HSE06 run on TiPdNiSn in F-43m, (110) surface, 4.4 Å film finished: calculated band gap Eg = 0.00 eV
r2SCAN-L run on Zr3MoC2N2 in Cm finished: calculated band gap Eg = 0.00 eV
PBEsol run on Ti₃Ru₂Pt(101) surface in P4/mmm, slab thickness = 5.9 Å finished: calculated band gap Eg = 0.00 eV
HSE06 run on BaIrGeO₆(112̄0) surface in P312, slab thickness = 5.1 Å (remark: not the ground state) finished: calculated band gap Eg = 2.50 eV
r2SCAN+rVV10 run on LaNi₂Si₂ in P4/nmm finished: calculated band gap Eg = 0.00 eV
r2SCAN+SOC run on Ca₂BiAs(110) surface in P4/mmm, slab thickness = 10.0 Å finished: calculated band gap Eg = 0.00 eV
r2SCAN run on YScMn₂CSi₂(010) surface in Cm, slab thickness = 9.2 Å finished: calculated band gap Eg = 0.00 eV
mBJ run on RhPS in P2₁3 finished: calculated band gap Eg = 1.94 eV
HSE06 run on K₂NaTiOF₅(100) surface in I4mm, slab thickness = 11.7 Å finished: calculated band gap Eg = 5.99 eV
rev-vdW-DF2 run on Rh₄Cu(110) surface in I4/m, slab thickness = 12.6 Å finished: calculated band gap Eg = 0.00 eV
B1WC run on Al6N5P in R3 finished: calculated band gap Eg = 3.74 eV
HSE06 run on CaAgSb(010) surface in Pnma, slab thickness = 9.1 Å (remark: doubtful: the k-points may have missed a band edge, or a crossing of bands) finished: calculated band gap Eg = 0.87 eV